{"compound": "AuPd2Ti2", "space_group": "Cmcm, #63", "system": "(110) surface plane", "method": "PBEsol", "surface formation energy [J/m2]": 1.9}
{"compound": "YLi4As2", "space_group": "R-3m, #166", "system": "(10-17) surface plane", "method": "r²SCAN", "surface formation energy [J/m2]": 0.7}
{"compound": "RbSbBrF3", "space_group": "P-1", "system": "(-211) surface", "method": "r2SCAN+rVV10", "surface formation energy [J/m2]": 0.3}
{"compound": "La4GeTe3", "space_group": "Cmmm, #65", "system": "(201) surface plane", "method": "r²SCAN", "surface formation energy [J/m2]": 0.5}
{"compound": "ilmenite NbLiO3", "system": "(0001) surface plane", "method": "r2SCAN+rVV10", "surface formation energy [J/m2]": 0.5}
{"compound": "Sn3AuBa", "space_group": "I4mm, #107", "system": "(110) surface plane", "method": "r²SCAN", "surface formation energy [J/m2]": 0.6}
{"compound": "Ca4S3", "space_group": "I-43d, #220", "system": "(211) surface plane", "method": "r2SCAN+rVV10", "surface formation energy [J/m2]": 0.4}
{"compound": "Co2Sr2Ge2N", "space_group": "C2/m, #12", "system": "(20-1) surface plane", "method": "r²SCAN", "surface formation energy [J/m2]": 0.6}